Calculated properties

SiH3SiH2SiH2 on the CH2CHCH2-modified NiSi2(111) slab (silicon termination, initial CH2CHCH2 surface density 5.2 per nm²), 1.15 nm² of surface per periodic cell / rev-vdW-DF2 (remark: the surface itself rearranges; the layer has a lower arrangement that the search missed; the search may have missed a lower arrangement of the layer) / shortest adsorbate-surface Si-Si bond length: 2.38 angstrom / d_max(Si-H) within the adsorbate: 1.50 angstrom / longest intra-adsorbate Si-Si bond length: 2.36 angstrom
bare (10-10) facet of hexagonal wurtzite ZnO, surface Zn atom (bonded to 3 O, and to N of the adsorbate; 0.1 Å above the adsorbate-free surface's top heavy atom; one of 2 alike) beside the adsorbed product of the step Sn(NMe2)4 → Sn(NMe2)3* + NMe2*, coverage = 0.75/nm2 / PBEsol ΔSCF on r2SCAN+rVV10 geometries (remark: its lab check passed, but had no case like this; the product may have lower forms) / Zn 2p3/2 chemical shift referenced to the substrate's own Zn 2p3/2 line: -0.07 eV
solid Os2(C5Me5)2H4, molecular solid, space group: P2/c, formula units per primitive cell: 2 / rev-vdW-DF2 / Os-C bond length (avg.): 2.203 angstrom / mean ligand-bridged Os–Os distance: 2.465 angstrom / intermolecular d_min(C···H): 2.61 angstrom / intermolecular d_min(H···H): 2.15 angstrom / intermolecular d_min(C···C): 3.45 angstrom / intermolecular d_min(Os···C): 4.23 angstrom
cubic gallium phosphide, Si-Si pair (Si_Ga–Si_Ga), charge +1, C2v symmetry, local vibrational mode: the 3rd highest of 6, shared by the defect's Si and Si / r2SCAN meta-GGA (remark: a nearby empty level may soften the modes too much) / isotopic shift of the harmonic frequency on replacing both ²⁸Si atoms of the defect with ³⁰Si: -8.1 cm^-1
interfacial N dangling bond backed by three Ga, with F added, in SiO2 on the polar faces of GaN, 1.1 Å deep in GaN, interface 2, N-face (000-1) GaN/SiO2 / r2SCAN meta-GGA (remark: one site in one model; the site was built around H, so may be tight; a lower structure may be missing; a nearby site is lower; a lower state of another sort isn't counted; not checked against measurements) / F passivation (binding) energy vs. interstitial F at 4.9 Å depth in GaN, E_F − E_VBM = 0 in GaN, positive if bound: 1.96 eV
hexagonal lanthanum oxide, vacancy-Zr pair (V_O–Zr_La), charge 0, spin 1/2, on the O site with 4 La at a mean 2.39 Å, about Cs symmetry, nucleus: La with 7 O at 2.36 to 2.69 Å, 3.99 Å from the atom with the most spin, mean of 2 alike / DD-PBE0 on HSE06 geometries (remark: hardly checked against measurements for such a metal; this charge is never the stable one; the orbital term is left out, and may be large; the isotropic part lacks core polarization) / isotropic hyperfine constant a_iso of ¹³⁹La: 8.76 MHz / axial component T of the ¹³⁹La A-tensor (A∥ = a_iso + 2T): 0.45 MHz
gaseous InMe2I, name: iododimethylindium / binary-encounter-Bethe (BEB) theory on G0W0 levels//ωB97X-D3(BJ) (remark: not checked against measurements) / electron energy at the ionization cross section maximum: 64 eV
a-HfO2/a-Al2O3 stack, O atom (bonded to 3 Al at 1.77 to 1.92 Å; 4.6 Å from the defect's centre; 2.5 Å into the amorphous Al2O3 from the interface) at an O vacancy (charge +2; 0.1 Å into the amorphous Al2O3 from the interface) in a stack / HSE06 hybrid DFT (remark: one small model of the interface; includes a wider rearrangement of the stack; atoms move off their sites; a lower structure may be missing) / q_IAO(O) in the ground state: -0.88 e
clean Rh(111) surface, band of the antisymmetric Mo-Cl stretch of Cl bonded to Mo and Rh (one mode per cell) at the reacting site after the step MoCl5 → MoCl4* + Cl*, cell covering 1.0 square nanometres / rev-vdW-DF2 (remark: the product may have lower forms) / average length of the bonds undergoing the stretching vibration: 2.383 angstrom
single H atom on suspended graphene containing a 21.8° pentagon-heptagon tilt grain boundary / HSE06-D3(BJ) on r2SCAN+rVV10 geometries (remark: r2SCAN+rVV10 missed the one such barrier measured; bonds of the sheet break open; the atom probably desorbs more easily than it passes; partly strain, at r2SCAN+rVV10's lattice constant) / penetration barrier through the sheet from the landing site: 3.19 eV
clean Co(0001) surface, surface Co atom (bonded to 9 Co, and to 2 C and Ru of the adsorbate; 0.1 Å above the adsorbate-free surface's top heavy atom) beside intact adsorbed (benzene)(1,3-cyclohexadiene)ruthenium, coverage = 1.19/nm2 / RPBE ΔSCF on r2SCAN+rVV10 geometries (remark: its lab check passed, but had no case like this; partly dissociated, with a bond stretched by over 18%; about the mean of a spin-split line) / Co 2p3/2 chemical shift referenced to the substrate's own Co 2p3/2 line: 0.09 eV
amorphous indium-zinc oxide (2:1 In:Zn), O atom (bonded to 3 In and 1 Zn; 3.61 Å from the defect) at an O vacancy (charge 0; the missing O was bonded to 3 In; nearest metals In at 1.3 Å, In at 1.7 Å, In at 3.4 Å, Zn at 3.5 Å and In at 3.5 Å) / LAK on r2SCAN geometries (remark: such values missed their lab check; a learned potential made the glass; the structure isn't a minimum in HSE06; it may ionize in a larger cell; includes a lasting rearrangement of the glass) / ¹⁷O quadrupolar coupling constant C_Q: -2.27 MHz
cubic diamond (carbon), O-Be pair (O_C–Be_C), net magnetization 1 μB (q = +1), 0 μB (q = 0) / HISS (remark: this method missed its lab check) / (0/+) donor level above the valence band: 0.59 eV / (0/+) donor level below the conduction band: 5.43 eV
am-InGaZnO4, In atom (bonded to 6 O; 3.98 Å from the defect) at an O vacancy with one H 3.4 Å away (charge -1; as H on metal; the missing O was bonded to 3 In and 1 Ga; the metals nearest to the vacant site are Ga at 1.5 Å, Zn at 1.9 Å, Ga at 2.2 Å, Zn at 3.2 Å and Ga at 3.3 Å) / r2SCAN meta-GGA (remark: not checked against measurements; a learned potential made the glass; metals trap two of the electrons, and in HSE06 such forms are almost never as stable as charge +1; without the cell's charged background, about 0.2 eV higher per unit of positive charge; with the core hole its sign may differ) / initial-state In 1s binding energy relative to the average for indium in the defect-free film: -0.26 eV / change in the atom's initial-state In 1s binding energy on introducing the defect: -0.26 eV
reaction Ni(EtCp)2(g) + 1/2 Si2Cl6(g) + 1/2 H2(g) → NiSi(s) + 2 cyclo[C(CHCH3)CHCHCHCH](g) + 3 HCl(g) / RPBE//rev-vdW-DF2 (remark: this method missed its lab check, putting depositions too far uphill) / reaction energy without zero-point or thermal corrections: 2.13 eV / reaction Gibbs energy at 200 °C with all gaseous species at partial pressures of 1 bar: -0.29 eV / reaction Gibbs energy at 300 °C with all gaseous species at partial pressures of 1 bar: -0.73 eV / reaction Gibbs energy at 400 °C with all gaseous species at partial pressures of 1 bar: -1.17 eV
Sn on Zn's site with added H near the interface of amorphous Al2O3 on ZnO(11-20), depth in ZnO = 2.3 Å, relative to interface 1 / HSE06 hybrid DFT (remark: one site in one model) / net spin moment, q = +3: 0.00 Bohr magnetons
Al(CH3)3 adsorbed on the Pt(111) surface / r2SCAN+rVV10//rev-vdW-DF2 (remark: the same calculation in rev-vdW-DF2 missed its lab check; a bond is so stretched that an adsorbate may be little more than its pieces) / E_ads (negative if bound): -3.23 eV / formation energy relative to Al(s), CH4(g) and H2(g): -1.05 eV
Ge(100)-(2×1):OH,H (one OH and one H per dimer, same-side OH ordering along the row), recoil ejection of H from the surface, hydrogen at a depth of 0.66 Å from the slab's highest atom, attached through 1 H–Ge bond, recoiling perpendicularly outward, 0 K, 1.28 nm² cell / PBEsol on r2SCAN geometries (remark: the same calculation in r2SCAN missed its lab check on differences between elements' cohesive energies) / single-point removal energy of neutral H with no geometry optimization: 3.14 eV
hexagonal gallium nitride, Mn-Cd pair (Mn_Ga–Cd_Ga), q = +1, S = 1, approx. Cs point group / HSE06 hybrid DFT / net unpaired spin on all cadmium atoms combined: 0.00 electrons / net unpaired spin on all gallium atoms combined: 0.10 electrons / net unpaired spin on all manganese atoms combined: 2.21 electrons / net unpaired spin on all nitrogen atoms combined: -0.31 electrons
amorphous indium-zinc oxide (1:1 In:Zn), O atom (bonded to 3 In and 1 Zn; 3.57 Å from the defect) at an O vacancy holding one H (charge -1; as H on metal; the missing O was bonded to 1 In and 3 Zn; nearest metals Zn at 2.2 Å, Zn at 2.2 Å, Zn at 2.2 Å, In at 2.3 Å and Zn at 2.7 Å) / r2SCAN meta-GGA (remark: not checked against measurements; a learned potential made the glass; it may ionize in a larger cell; metals trap two of the electrons, and in HSE06 such forms are almost never as stable as charge +1; without the cell's charged background, about 0.2 eV higher per unit of positive charge; with the core hole its sign may differ) / initial-state O 1s binding energy relative to the average for oxygen in the defect-free film: -0.16 eV / change in the atom's initial-state O 1s binding energy on introducing the defect: -0.02 eV
pristine (101) face of TiO2 in the anatase structure, ordered monolayer of the phosphonic acid C11H26NO3P (R-PO(OH)2 → RPO3H* + H*, R = 11-aminoundecyl, H* on a surface anion) / optB88-vdW on rev-vdW-DF2 geometries (remark: not checked against measurements; a small difference, which magnifies errors) / reaction energy ΔE_r per molecule inserted into the monolayer (from 2.58 to 3.45 molecules/nm², negative if downhill): -3.3 eV
cleavage of the Zn–Te bond by HBr in water for the Zn(OH)(H2O)2-TeH cluster model of ZnTe, 1 M pre-complexed etchant, +3 explicit H2O, new metal-ligand bond forms first / r2SCAN-D4/SMD//B3LYP-D4 (remark: this method missed its lab check; the change with temperature is unreliable; the metal has fewer neighbors than in many solids, so may react far more easily than its film; the metal may hold too few waters; ωB97M-V's barriers on metals are below measured ones) / log10(k_Eyring/s⁻¹) per bond at 80 °C with 1 mol/L pre-associated etchant: 5.6
amorphous In-Ga-Zn-O (In:Ga:Zn = 10:1:1), O atom (bonded to 4 In; 3.19 Å from the defect) at an O vacancy (charge 0; the missing O was bonded to 4 In; nearest metals In at 1.4 Å, In at 2.1 Å, In at 2.2 Å, In at 2.5 Å and In at 3.8 Å) / r2SCAN meta-GGA (remark: not checked against measurements; a learned potential made the glass; it may ionize in a larger cell; with the core hole its sign may differ) / initial-state O 1s binding energy relative to the average for oxygen in the defect-free film: 0.03 eV / change in the atom's initial-state O 1s binding energy on introducing the defect: -0.01 eV
adsorbed NH3 + adsorbed O → adsorbed NH2 + adsorbed OH on Al-terminated Ni2Al3(10-11) / harmonic transition-state theory on rev-vdW-DF2 (remark: this method missed its lab check on barriers) / log10 of the site-normalized forward rate constant in s⁻¹ at unit coverages, 200 °C: 8.9 / log10 of the site-normalized forward rate constant in s⁻¹ at unit coverages, 300 °C: 9.4 / log10 of the site-normalized forward rate constant in s⁻¹ at unit coverages, 400 °C: 9.8 / log10 of the site-normalized backward rate constant in s⁻¹ at unit coverages, 300 °C: 8.6
cubic yttrium oxide (Ia-3, #206), N-F pair (N_O–F_O), charge state 0 / r2SCAN meta-GGA / avg. Bader charge (2 Y sites, 3.3 Å from defect center): 2.17 e / Bader partial charge q on one oxygen atom lying 3.4 Å from the defect center: -1.46 e / Bader partial charge q on one yttrium atom lying 3.4 Å from the defect center: 2.16 e / Bader partial charge q on one oxygen atom lying 3.7 Å from the defect center: -1.46 e / Bader partial charge q on one oxygen atom lying 4.2 Å from the defect center: -1.47 e / Bader partial charge q on one oxygen atom lying 4.4 Å from the defect center: -1.46 e
AlH(dmap) adsorbed on Ni(111), dmap: 1-dimethylamino-2-propoxide / RPBE//rev-vdW-DF2 (remark: the same calculation in rev-vdW-DF2 missed its lab check; some starts fell apart, so it may be short-lived) / formation energy relative to Al(s), CH4(g), H2O(g), NH3(g) and H2(g): 5.29 eV
bare Mo(110), C atom (bonded to 3 H and F) of intact adsorbed CH3F, coverage 0.89 per nm² / r2SCAN+rVV10 / length of the C–H bond: 1.09 angstrom / length of the C–F bond: 1.42 angstrom / height h above the top non-H atom of the adsorbate-free slab: 3.4 angstrom
perovskite SrZrO3 with 1 Na for Sr and 1 F for O in 8 formula units, lowest arrangement found, stress-free, space group Pm, pseudocubic axes a ≤ b ≤ c, single domain at 0 K and fixed strain / DFT (PBEsol) (remark: the same calculation in r2SCAN+rVV10 missed its lab check; the cell is polar, so this may be a frozen ferroelectric's response; its force constants are noisier than usual) / mean static relative permittivity: 35.4 / ε_s along a: 36.8 / total (electronic + ionic) dielectric constant along b: 33.8 / c-axis static κ: 35.7
bixbyite scandium oxide, Ar in an interstitial position (Ar_i), growth conditions chosen to minimise the dopant's formation energy, Ar chemical potential 0 eV referenced to the element / r2SCAN with HSE06 band edges (remark: a lower state may be missing; the guest may have taken a host atom's site; not checked against measurements) / defect formation energy of the +2 charge state for E_F at the valence band edge: 3.13 eV
amorphous Ga-Zn oxide (Ga:Zn = 1:2), O atom (bonded to 1 Ga and 3 Zn; 2.54 Å from the defect) at an O vacancy with one H 3.8 Å away (charge -1; as H on metal; the missing O was bonded to 2 Ga and 1 Zn; the metals nearest to the vacant site are Zn at 1.7 Å, Ga at 1.8 Å, Zn at 2.1 Å, Zn at 2.4 Å and Zn at 2.8 Å) / r2SCAN meta-GGA (remark: not checked against measurements; a learned potential made the glass; metals trap two of the electrons, and in HSE06 such forms are almost never as stable as charge +1; without the cell's charged background, about 0.2 eV higher per unit of positive charge; with the core hole its sign may differ) / initial-state O 1s binding energy relative to the average for oxygen in the defect-free film: 0.61 eV / change in the atom's initial-state O 1s binding energy on introducing the defect: -0.07 eV
zincblende zinc selenide (F-43m, #216), Se vacancy, net charge +2 per defect, number density 1 x 10^20/cm^3, scattering by free charge carriers excluded / r2SCAN + T-matrix and Boltzmann transport (remark: this method missed its lab check on dopants that give free carriers; the defect's scattering is probably a little low; a lower structure may have been missed; this charge state may not be the stable one) / lattice thermal conductivity reduction at room temperature: 48 % / increase in thermal resistivity at room temperature: 52 m K/kW
ZB gallium arsenide, H-S pair (H_i–S_As), charge +1, spin 1/2, about C3v symmetry, nucleus: As with 4 Ga at 2.42 to 2.46 Å, 3.64 Å from the atom with the most spin, mean of 3 alike / HSE06 hybrid DFT (remark: this charge is never the stable one; the isotropic part lacks core polarization; in a test radical the isotropic part was over 25% off the all-electron value) / principal HFCC A(⁷⁵As), smallest in magnitude: 9.57 MHz / intermediate-magnitude principal value of the ⁷⁵As hyperfine tensor: 9.97 MHz / ⁷⁵As hyperfine principal component A_zz (largest in magnitude): 12.5 MHz